Relaxed structures from a DFT study of Ni(dmap)2 adsorbed on Ni/Si-terminated NiSi(111) precovered with 2.6 N(CH3)2 per nm²

They can include metastable forms and reference structures, such as a clean host or a free molecule. Learned potentials proposed many of the starting structures, and made any amorphous part.

A slab (C18H48N6Ni57O2Si64), relaxed in rev-vdW-DF2 with the first 68 atoms held:
195
Lattice="12.7812 0 0 -2.3901 12.0786 0 0 0 30" pbc="T T F"
Si 12.391 1.375 6
Si 5.402 4.395 6
Si 11.195 7.415 6
Si 4.207 10.434 6
Ni 7.761 0.351 6.214
Ni 0.773 3.371 6.214
Ni 6.566 6.391 6.214
Ni -0.422 9.41 6.214
Si 2.795 2.331 6.349
Si 8.588 5.351 6.349
Si 1.6 8.37 6.349
Si 7.393 11.39 6.349
Si 8.068 2.721 6.425
Si 1.08 5.741 6.425
Si 6.873 8.76 6.425
Si -0.115 11.78 6.425
Ni 10.09 1.681 6.56
Ni 3.102 4.701 6.56
Ni 8.895 7.721 6.56
Ni 1.907 10.74 6.56
Si 5.46 0.657 6.774
Si 11.253 3.677 6.774
Si 4.265 6.697 6.774
Si 10.058 9.716 6.774
Ni 4.741 2.824 7.511
Ni 10.534 5.844 7.511
Ni 3.546 8.863 7.511
Ni 9.339 11.883 7.511
Ni 1.213 1.257 7.78
Ni 7.007 4.277 7.78
Ni 0.018 7.296 7.78
Ni 5.811 10.316 7.78
Si 7.483 0.404 8.517
Si 0.494 3.424 8.517
Si 6.288 6.443 8.517
Si -0.701 9.463 8.517
Ni 8.646 2.4 8.731
Ni 1.658 5.42 8.731
Ni 7.451 8.439 8.731
Ni 0.463 11.459 8.731
Si 10.668 1.36 8.866
Si 3.16 1.75 8.942
Si 3.68 4.379 8.866
Si 8.953 4.77 8.942
Si 9.473 7.399 8.866
Si 1.965 7.789 8.942
Si 2.485 10.419 8.866
Si 7.758 10.809 8.942
Ni 5.182 0.71 9.077
Ni 10.975 3.73 9.077
Ni 3.987 6.749 9.077
Ni 9.78 9.769 9.077
Si 6.345 2.706 9.291
Si -0.643 5.725 9.291
Si 5.15 8.745 9.291
Si -1.838 11.765 9.291
Ni -0.167 1.853 10.028
Ni 5.627 4.873 10.028
Ni -1.362 7.892 10.028
Ni 4.432 10.912 10.028
Ni 9.087 0.286 10.296
Ni 2.099 3.305 10.296
Ni 7.892 6.325 10.296
Ni 0.903 9.345 10.296
Si 8.368 2.453 11.033
Si 1.38 5.472 11.033
Si 7.173 8.492 11.033
Si 0.185 11.512 11.033
Ni 2.506 7.51 11.232
Ni 3.712 1.458 11.253
Ni 9.537 4.45 11.28
Ni 8.341 10.504 11.261
Si 5.742 0.389 11.397
Si 11.031 0.798 11.422
Si 4.496 6.412 11.429
Si 9.857 6.791 11.445
Si 10.355 9.419 11.41
Si 2.838 9.844 11.448
Si 11.576 3.401 11.492
Si 4.018 3.832 11.473
Ni 6.058 2.745 11.575
Ni -0.906 5.742 11.578
Ni 4.849 8.773 11.552
Ni -2.129 11.78 11.552
Si 0.242 7.738 11.742
Si 6.045 10.761 11.723
Si 1.411 1.741 11.789
Si 7.248 4.725 11.752
Ni 7.687 0.869 12.608
Ni 6.485 6.891 12.551
Ni -0.461 9.902 12.578
Ni 8.742 8.299 12.807
Ni 1.725 11.377 12.806
Ni 9.887 2.251 12.866
Ni 0.563 4.03 12.898
Ni 2.875 5.426 12.893
Ni 11.47 0.264 13.594
Si 3.382 1.36 13.632
Ni 4.544 3.44 13.645
Si 7.913 10.296 13.614
Si 9.184 4.351 13.664
Ni 10.307 6.412 13.69
Ni 3.289 9.494 13.653
Si 6.5 2.36 13.938
Ni 6.842 4.631 13.928
Si 4.871 5.809 13.928
Ni -0.059 7.543 13.929
Si 5.187 8.341 13.87
Si 10.742 8.731 13.883
Ni 5.598 10.589 13.86
Si -1.667 11.393 13.864
Si 3.673 11.824 13.869
Ni 1.07 1.582 13.985
Si 11.779 2.544 13.986
Si 9.269 0.451 14.293
Si 2.377 3.601 14.281
Si 8.075 6.628 14.301
Si 1.109 9.579 14.312
Si 2.444 7.403 14.425
Si -0.679 5.388 14.489
Ni 0.265 3.392 15.543
N 9.066 0.576 16.044
O 2.345 3.972 15.957
N 7.759 7.072 15.968
H 8.869 8.87 16
N 0.857 10.116 15.967
O -0.691 5.048 16.195
N 2.769 7.343 16.185
H 4.304 8.811 16.238
H 2.687 11.124 16.216
H 3.658 0.113 16.303
H 6.993 0.228 16.287
H -0.748 8.829 16.339
H 11.07 1.123 16.368
H 10.103 3.582 16.447
H 6.797 5.261 16.436
H 1.633 0.806 16.504
H 3.248 2.177 16.5
H 4.989 3.898 16.535
C 8.046 8.376 16.539
H 7.165 9.048 16.499
H 1.16 6.053 16.628
H 10.49 7.13 16.631
C 1.643 11.179 16.56
H 9.127 5.044 16.738
H 5.784 6.701 16.694
C -0.312 9.751 16.743
H -1.108 10.522 16.727
C 10.278 0.527 16.845
C 6.818 6.311 16.77
H 5.629 10.922 16.768
C 5.561 12.029 16.75
C 3.01 3.162 16.947
C 3.607 8.285 16.903
H 8.273 11.569 16.976
C 1.837 6.751 17.119
H 0.056 0.421 17.196
C 9.915 4.393 17.173
H 8.239 2.506 17.264
C 11.197 5.221 17.328
C 1.006 0.928 17.395
C 4.305 3.817 17.392
H 2.99 9.049 17.419
C 10.933 6.7 17.54
H 1.237 7.538 17.624
H 8.345 8.269 17.6
N 0.765 2.353 17.668
H 4.196 7.763 17.684
H 1.643 11.081 17.662
H 7.937 0.303 17.796
H 10.076 0.945 17.847
H 4.121 4.826 17.791
H 7.117 6.335 17.835
H -0.917 7.228 17.776
H -0.033 9.571 17.8
H 2.38 6.205 17.918
C 2.025 3 18.084
H 7.35 3.798 18.122
C 8.195 3.081 18.2
H 4.792 3.206 18.169
H 11.769 4.824 18.179
H 1.495 0.444 18.267
N 9.473 3.75 18.421
H 10.226 6.849 18.367
H 11.58 2.212 18.48
H 1.781 4.003 18.468
C -0.18 2.444 18.796
H 2.493 2.42 18.909
H 7.982 2.399 19.039
H -0.175 3.461 19.207
H 8.64 5.451 19.448
H 0.123 1.752 19.608
C 9.377 4.624 19.579
H 10.351 5.067 19.829
H 9.052 4.026 20.444

A slab (C18H48N6Ni57O2Si64), relaxed in rev-vdW-DF2 with the first 68 atoms held:
195
Lattice="12.7812 0 0 -2.3901 12.0786 0 0 0 30" pbc="T T F"
Si 12.391 1.375 6
Si 5.402 4.395 6
Si 11.195 7.415 6
Si 4.207 10.434 6
Ni 7.761 0.351 6.214
Ni 0.773 3.371 6.214
Ni 6.566 6.391 6.214
Ni -0.422 9.41 6.214
Si 2.795 2.331 6.349
Si 8.588 5.351 6.349
Si 1.6 8.37 6.349
Si 7.393 11.39 6.349
Si 8.068 2.721 6.425
Si 1.08 5.741 6.425
Si 6.873 8.76 6.425
Si -0.115 11.78 6.425
Ni 10.09 1.681 6.56
Ni 3.102 4.701 6.56
Ni 8.895 7.721 6.56
Ni 1.907 10.74 6.56
Si 5.46 0.657 6.774
Si 11.253 3.677 6.774
Si 4.265 6.697 6.774
Si 10.058 9.716 6.774
Ni 4.741 2.824 7.511
Ni 10.534 5.844 7.511
Ni 3.546 8.863 7.511
Ni 9.339 11.883 7.511
Ni 1.213 1.257 7.78
Ni 7.007 4.277 7.78
Ni 0.018 7.296 7.78
Ni 5.811 10.316 7.78
Si 7.483 0.404 8.517
Si 0.494 3.424 8.517
Si 6.288 6.443 8.517
Si -0.701 9.463 8.517
Ni 8.646 2.4 8.731
Ni 1.658 5.42 8.731
Ni 7.451 8.439 8.731
Ni 0.463 11.459 8.731
Si 10.668 1.36 8.866
Si 3.16 1.75 8.942
Si 3.68 4.379 8.866
Si 8.953 4.77 8.942
Si 9.473 7.399 8.866
Si 1.965 7.789 8.942
Si 2.485 10.419 8.866
Si 7.758 10.809 8.942
Ni 5.182 0.71 9.077
Ni 10.975 3.73 9.077
Ni 3.987 6.749 9.077
Ni 9.78 9.769 9.077
Si 6.345 2.706 9.291
Si -0.643 5.725 9.291
Si 5.15 8.745 9.291
Si -1.838 11.765 9.291
Ni -0.167 1.853 10.028
Ni 5.627 4.873 10.028
Ni -1.362 7.892 10.028
Ni 4.432 10.912 10.028
Ni 9.087 0.286 10.296
Ni 2.099 3.305 10.296
Ni 7.892 6.325 10.296
Ni 0.903 9.345 10.296
Si 8.368 2.453 11.033
Si 1.38 5.472 11.033
Si 7.173 8.492 11.033
Si 0.185 11.512 11.033
Ni 3.715 1.454 11.256
Ni 9.538 4.449 11.278
Ni 2.513 7.507 11.262
Ni 8.332 10.509 11.257
Si 5.741 0.382 11.403
Si 11.027 0.804 11.426
Si 4.518 6.417 11.409
Si 10.343 9.421 11.402
Si 11.583 3.405 11.494
Si 4.031 3.819 11.455
Si 9.853 6.793 11.456
Si 2.84 9.845 11.453
Ni -2.135 11.781 11.549
Ni 6.067 2.737 11.571
Ni -0.909 5.743 11.578
Ni 4.852 8.774 11.557
Si 0.237 7.74 11.736
Si 6.035 10.766 11.725
Si 1.413 1.741 11.794
Si 7.248 4.727 11.761
Ni 7.681 0.875 12.621
Ni 6.491 6.905 12.57
Ni -0.479 9.912 12.576
Ni 8.725 8.309 12.805
Ni 1.718 11.37 12.813
Ni 9.896 2.27 12.872
Ni 0.582 4.037 12.895
Ni 2.905 5.394 12.861
Ni 11.461 0.288 13.601
Si 3.385 1.359 13.638
Ni 4.561 3.424 13.625
Si 7.899 10.314 13.604
Si 9.197 4.373 13.666
Ni 10.304 6.429 13.701
Ni 3.264 9.452 13.652
Si 6.533 2.384 13.938
Ni 6.868 4.648 13.949
Si 4.898 5.775 13.871
Ni -0.134 7.59 13.903
Si 5.196 8.361 13.886
Si 10.695 8.773 13.877
Ni 5.58 10.6 13.861
Si -1.681 11.413 13.856
Si 3.653 11.817 13.88
Ni 1.078 1.598 13.998
Si 11.796 2.569 13.992
Si 9.261 0.464 14.3
Si 2.4 3.614 14.303
Si 8.078 6.659 14.334
Si 2.247 7.301 14.275
Si 1.08 9.581 14.311
Si -0.635 5.44 14.473
Ni 0.304 3.442 15.535
H 8.918 8.989 15.902
O 2.45 3.987 15.984
N 2.507 7.11 16.022
N 7.819 7.179 15.989
N 0.83 10.064 15.977
N 9.064 0.579 16.05
O -0.618 5.106 16.186
H 4.411 6.211 16.173
H 6.986 0.253 16.296
H -0.985 9.045 16.278
H 2.821 10.676 16.256
H 11.075 1.103 16.353
H 10.271 3.506 16.449
H 1.624 0.81 16.525
H 3.2 2.101 16.452
H 5.073 3.748 16.525
H 6.746 5.447 16.523
H 0.488 7.344 16.474
H 4.394 7.953 16.53
C 8.16 8.487 16.522
H 9.222 4.923 16.641
C 3.801 7.016 16.631
H 10.485 7.11 16.614
H 7.269 9.145 16.572
C -0.407 9.875 16.709
H -1.064 10.762 16.691
C 1.827 10.824 16.706
H 1.619 11.916 16.714
C 10.277 0.531 16.85
H 5.607 10.936 16.773
C 5.553 12.044 16.758
C 3.06 3.088 16.934
C 7.078 6.4 16.962
C 1.44 7.192 16.991
H 8.258 11.572 17.004
C 10.017 4.331 17.14
H 0.033 0.471 17.217
H 8.253 2.532 17.222
C 11.25 5.224 17.312
H 6.192 6.953 17.322
C 0.997 0.952 17.415
C 4.418 3.587 17.394
C 10.88 6.679 17.544
H 8.568 8.39 17.546
H 1.363 6.256 17.581
N 0.797 2.383 17.682
H 3.706 6.782 17.706
H 1.597 8.036 17.693
H 7.935 0.317 17.803
H 10.089 0.979 17.841
H 7.702 6.18 17.849
H -0.193 9.63 17.767
H 1.875 10.482 17.757
H -1.043 7.269 17.886
H 4.89 2.83 18.04
H 4.331 4.528 17.957
C 2.083 2.982 18.083
H 7.418 3.826 18.131
C 8.243 3.084 18.173
H -0.941 4.855 18.163
H 1.47 0.458 18.29
H 10.095 6.749 18.309
N 9.544 3.706 18.388
H 11.618 2.285 18.519
H 1.888 4.003 18.452
C -0.132 2.5 18.82
H 2.531 2.394 18.914
H 8.024 2.385 18.997
H -0.099 3.52 19.224
H 0.168 1.808 19.634
C 9.518 4.522 19.59
H 8.779 5.356 19.557
H 10.506 4.949 19.809
H 9.241 3.876 20.438

A slab (C18H48N6Ni57O2Si64, net moment 0.1 μB), relaxed in rev-vdW-DF2 with the first 68 atoms held:
195
Lattice="12.7812 0 0 -2.3901 12.0786 0 0 0 30" pbc="T T F"
Si 12.391 1.375 6
Si 5.402 4.395 6
Si 11.195 7.415 6
Si 4.207 10.434 6
Ni 7.761 0.351 6.214
Ni 0.773 3.371 6.214
Ni 6.566 6.391 6.214
Ni -0.422 9.41 6.214
Si 2.795 2.331 6.349
Si 8.588 5.351 6.349
Si 1.6 8.37 6.349
Si 7.393 11.39 6.349
Si 8.068 2.721 6.425
Si 1.08 5.741 6.425
Si 6.873 8.76 6.425
Si -0.115 11.78 6.425
Ni 10.09 1.681 6.56
Ni 3.102 4.701 6.56
Ni 8.895 7.721 6.56
Ni 1.907 10.74 6.56
Si 5.46 0.657 6.774
Si 11.253 3.677 6.774
Si 4.265 6.697 6.774
Si 10.058 9.716 6.774
Ni 4.741 2.824 7.511
Ni 10.534 5.844 7.511
Ni 3.546 8.863 7.511
Ni 9.339 11.883 7.511
Ni 1.213 1.257 7.78
Ni 7.007 4.277 7.78
Ni 0.018 7.296 7.78
Ni 5.811 10.316 7.78
Si 7.483 0.404 8.517
Si 0.494 3.424 8.517
Si 6.288 6.443 8.517
Si -0.701 9.463 8.517
Ni 8.646 2.4 8.731
Ni 1.658 5.42 8.731
Ni 7.451 8.439 8.731
Ni 0.463 11.459 8.731
Si 10.668 1.36 8.866
Si 3.16 1.75 8.942
Si 3.68 4.379 8.866
Si 8.953 4.77 8.942
Si 9.473 7.399 8.866
Si 1.965 7.789 8.942
Si 2.485 10.419 8.866
Si 7.758 10.809 8.942
Ni 5.182 0.71 9.077
Ni 10.975 3.73 9.077
Ni 3.987 6.749 9.077
Ni 9.78 9.769 9.077
Si 6.345 2.706 9.291
Si -0.643 5.725 9.291
Si 5.15 8.745 9.291
Si -1.838 11.765 9.291
Ni -0.167 1.853 10.028
Ni 5.627 4.873 10.028
Ni -1.362 7.892 10.028
Ni 4.432 10.912 10.028
Ni 9.087 0.286 10.296
Ni 2.099 3.305 10.296
Ni 7.892 6.325 10.296
Ni 0.903 9.345 10.296
Si 8.368 2.453 11.033
Si 1.38 5.472 11.033
Si 7.173 8.492 11.033
Si 0.185 11.512 11.033
Ni 3.727 1.439 11.255
Ni 9.516 4.463 11.258
Ni 2.529 7.481 11.257
Ni 8.319 10.502 11.255
Si 5.759 0.37 11.434
Si 11.538 3.391 11.428
Si 4.547 6.401 11.428
Si 10.341 9.427 11.424
Si 11.023 0.791 11.451
Si 4.033 3.806 11.475
Si 9.828 6.825 11.472
Si 2.842 9.846 11.468
Ni 6.054 2.737 11.575
Ni -0.934 5.758 11.578
Ni 4.855 8.767 11.57
Ni -2.126 11.796 11.57
Si 1.437 1.716 11.759
Si 7.234 4.733 11.755
Si 0.244 7.752 11.756
Si 6.022 10.779 11.77
Ni 7.696 0.899 12.639
Ni 0.696 3.904 12.585
Ni 6.496 6.922 12.578
Ni -0.489 9.94 12.572
Ni 9.931 2.345 12.844
Ni 1.739 11.392 12.85
Ni 2.933 5.358 12.854
Ni 8.732 8.372 12.853
Ni 11.518 0.424 13.637
Si 3.367 1.388 13.633
Si 2.17 7.416 13.638
Si 7.96 10.427 13.62
Ni 4.483 3.475 13.701
Si 9.167 4.398 13.653
Ni 10.29 6.48 13.691
Ni 3.3 9.493 13.686
Ni 1.037 1.609 13.932
Si 6.401 2.354 13.924
Ni 6.823 4.628 13.921
Si -0.562 5.356 13.95
Ni -0.157 7.632 13.924
Si 5.244 8.383 13.941
Ni 5.64 10.658 13.948
Si -1.718 11.403 13.93
Si 11.869 2.806 13.997
Si 4.889 5.845 13.984
Si 10.691 8.849 13.972
Si 3.687 11.86 13.977
Si 9.338 0.582 14.291
Si 2.263 3.625 14.326
Si 8.065 6.63 14.313
Si 1.076 9.644 14.307
N 9.252 0.758 16.027
N 2.027 3.966 16.022
H 2.889 5.893 15.982
N 7.811 6.953 16.011
H 8.692 8.865 15.987
N 0.842 9.97 16.007
H 1.523 11.971 15.954
H 7.808 2.299 16.055
H 6.97 5.051 16.373
H 8.275 11.307 16.392
H 1.263 2.047 16.452
H 0.254 7.999 16.49
C 0.95 11.289 16.599
C 8.589 1.863 16.696
C 2.348 5.225 16.667
C 8.316 8.121 16.703
H 3.538 10.12 16.767
H -0.051 11.742 16.773
C 10.205 0.087 16.9
H 9.307 2.674 16.945
C 1.363 3.039 16.921
C 7.302 5.944 16.925
C 0.201 9.019 16.905
H 1.43 5.749 17.002
H 5.27 9.723 16.963
H -0.874 9.258 17.053
H 11.02 0.774 17.209
H 0.344 3.388 17.19
H 7.513 8.598 17.299
H 4.675 11.389 17.316
H 4.797 2.41 17.419
H 9.143 7.857 17.395
C 4.433 10.321 17.369
H 6.431 6.328 17.494
H 8.111 1.517 17.631
H 2.985 5.054 17.557
H 1.48 11.224 17.572
H 8.08 5.636 17.654
H 7.306 11.807 17.813
H 1.944 2.933 17.858
H 0.695 9.038 17.895
H 3.038 8.353 18.006
H 6.299 3.013 18.163
C 5.254 2.741 18.366
H 4.73 3.646 18.717
H 4.599 7.843 18.725
H 3.213 1.093 18.781
C 3.729 8.516 18.849
N 4.173 9.944 18.777
O 5.847 0.47 18.944
H 6.236 9.584 19.162
H -0.272 11.28 19.333
C 5.194 1.627 19.409
H 1.49 6.964 19.354
C 5.396 10.168 19.582
Ni 2.756 10.977 19.59
H 5.633 11.238 19.555
C 3.753 1.248 19.727
H 2.888 6.148 20.119
C 2.205 7.011 20.189
C 2.971 8.329 20.154
H 3.212 2.008 20.323
H 5.682 2.004 20.341
O 2.083 9.416 20.277
C 0.026 11.392 20.383
N 1.365 12.017 20.446
H 5.223 9.859 20.62
H 0.079 10.4 20.846
H -0.709 12.028 20.907
H 3.701 8.323 20.999
H 1.643 6.934 21.13
C 4.147 0.101 21.866
H 5.135 0.572 21.928
H 1.797 11.186 22.328
H 3.407 0.731 22.393

A slab (C18H48N6Ni57O2Si64), relaxed in rev-vdW-DF2 with the first 68 atoms held:
195
Lattice="12.7812 0 0 -2.3901 12.0786 0 0 0 30" pbc="T T F"
Si 12.391 1.375 6
Si 5.402 4.395 6
Si 11.195 7.415 6
Si 4.207 10.434 6
Ni 7.761 0.351 6.214
Ni 0.773 3.371 6.214
Ni 6.566 6.391 6.214
Ni -0.422 9.41 6.214
Si 2.795 2.331 6.349
Si 8.588 5.351 6.349
Si 1.6 8.37 6.349
Si 7.393 11.39 6.349
Si 8.068 2.721 6.425
Si 1.08 5.741 6.425
Si 6.873 8.76 6.425
Si -0.115 11.78 6.425
Ni 10.09 1.681 6.56
Ni 3.102 4.701 6.56
Ni 8.895 7.721 6.56
Ni 1.907 10.74 6.56
Si 5.46 0.657 6.774
Si 11.253 3.677 6.774
Si 4.265 6.697 6.774
Si 10.058 9.716 6.774
Ni 4.741 2.824 7.511
Ni 10.534 5.844 7.511
Ni 3.546 8.863 7.511
Ni 9.339 11.883 7.511
Ni 1.213 1.257 7.78
Ni 7.007 4.277 7.78
Ni 0.018 7.296 7.78
Ni 5.811 10.316 7.78
Si 7.483 0.404 8.517
Si 0.494 3.424 8.517
Si 6.288 6.443 8.517
Si -0.701 9.463 8.517
Ni 8.646 2.4 8.731
Ni 1.658 5.42 8.731
Ni 7.451 8.439 8.731
Ni 0.463 11.459 8.731
Si 10.668 1.36 8.866
Si 3.16 1.75 8.942
Si 3.68 4.379 8.866
Si 8.953 4.77 8.942
Si 9.473 7.399 8.866
Si 1.965 7.789 8.942
Si 2.485 10.419 8.866
Si 7.758 10.809 8.942
Ni 5.182 0.71 9.077
Ni 10.975 3.73 9.077
Ni 3.987 6.749 9.077
Ni 9.78 9.769 9.077
Si 6.345 2.706 9.291
Si -0.643 5.725 9.291
Si 5.15 8.745 9.291
Si -1.838 11.765 9.291
Ni -0.167 1.853 10.028
Ni 5.627 4.873 10.028
Ni -1.362 7.892 10.028
Ni 4.432 10.912 10.028
Ni 9.087 0.286 10.296
Ni 2.099 3.305 10.296
Ni 7.892 6.325 10.296
Ni 0.903 9.345 10.296
Si 8.368 2.453 11.033
Si 1.38 5.472 11.033
Si 7.173 8.492 11.033
Si 0.185 11.512 11.033
Ni 3.742 1.442 11.238
Ni 9.527 4.46 11.227
Ni 2.538 7.484 11.275
Ni 8.357 10.506 11.297
Si 5.747 0.365 11.422
Si 11.059 0.76 11.384
Si 11.558 3.409 11.401
Si 9.85 6.809 11.446
Si 10.378 9.434 11.445
Si 2.852 9.835 11.45
Si 4.043 3.818 11.457
Si 4.574 6.418 11.46
Ni 6.058 2.737 11.57
Ni -0.907 5.746 11.582
Ni 4.879 8.763 11.561
Ni -2.08 11.787 11.58
Si 1.467 1.711 11.735
Si 7.223 4.747 11.746
Si 6.047 10.752 11.734
Si 0.229 7.783 11.763
Ni 7.691 0.866 12.587
Ni 6.504 6.921 12.641
Ni 0.686 3.917 12.679
Ni 9.893 2.254 12.755
Ni 8.7 8.283 12.835
Ni -0.524 10.021 12.754
Ni 2.94 5.343 12.85
Ni 1.749 11.377 12.859
Ni 11.502 0.268 13.57
Si 3.414 1.365 13.627
Si 9.163 4.327 13.575
Ni 10.328 6.42 13.646
Si 2.17 7.395 13.638
Ni 4.526 3.462 13.675
Ni 3.315 9.479 13.653
Si 7.95 10.319 13.659
Si 11.8 2.535 13.79
Ni 1.05 1.55 13.88
Si 6.469 2.345 13.914
Ni 6.823 4.603 13.902
Ni -0.175 7.715 13.929
Si 10.608 8.81 13.917
Ni 5.626 10.618 13.886
Si -0.434 5.489 13.968
Si 4.898 5.885 13.983
Si 3.699 11.848 13.953
Si 9.321 0.526 14.226
Si 2.35 3.53 14.291
Si 8.119 6.521 14.309
Si -1.772 11.357 14.314
Si 1.158 9.615 14.359
Si 5.043 8.33 14.508
Ni 0.025 3.7 15.272
O 9.108 1.012 15.826
H 9.738 3.366 15.867
O 2.085 3.725 15.98
H 2.712 0.282 16.118
N 8.06 6.654 16.056
H 8.664 8.658 16.108
N 1.105 9.728 16.105
H 5.516 10.665 16.101
N -1.569 11.409 16.068
N 5.312 8.557 16.231
H 11.132 1.064 16.317
H 7.643 4.601 16.298
H 3.865 4.707 16.337
H -0.676 8.614 16.32
H 2.867 10.876 16.315
H 10.618 5.48 16.437
H 1.988 6.334 16.441
H 9.262 10.68 16.402
H 5.485 3.388 16.57
C 10.163 1.423 16.715
C 1.84 0.104 16.758
C 10.191 2.964 16.787
H 4.965 6.565 16.784
C 8.625 7.782 16.768
C 5.659 9.837 16.819
N 11.527 3.633 16.938
C 2.945 4.452 16.895
C 7.767 5.511 16.907
C 0.204 8.92 16.906
C 2.234 10.185 16.892
C 10.175 10.931 16.962
H 1.462 1.096 17.075
H 9.657 7.579 17.127
H 6.715 9.866 17.146
H 6.035 1.838 17.223
C 11.244 5.061 17.236
C 5.139 7.546 17.246
H 2.868 9.339 17.223
H -0.602 5.631 17.274
C 2.239 5.725 17.323
H 0.702 8.003 17.28
C 5.473 2.754 17.466
H 6.841 5.643 17.491
H 10.49 10.035 17.534
H 9.56 3.287 17.638
H 8.584 5.342 17.63
H 8.015 8.046 17.65
H 5.023 10.048 17.701
H -0.21 11.647 17.662
H 9.912 11.71 17.701
N 4.109 2.411 17.838
H -0.141 9.488 17.791
H 1.876 10.714 17.795
H -0.258 2.016 17.885
H 1.311 5.489 17.863
H 6.021 7.474 17.905
H 4.276 7.795 17.896
H 2.868 6.321 17.996
H 7.444 11.77 17.977
C 9.844 0.785 18.063
C -0.524 3.06 18.087
C 3.298 3.588 18.105
H 0.396 3.63 18.244
H 10.722 5.147 18.21
H 6.006 3.29 18.291
H 8.844 1.115 18.387
H 2.361 3.249 18.576
H 4.712 0.636 18.777
H 10.569 1.066 18.84
H 3.802 4.258 18.849
C 4.115 1.533 18.998
H 11.641 3.116 19.005
H 3.091 1.218 19.244
H 4.555 2.025 19.898
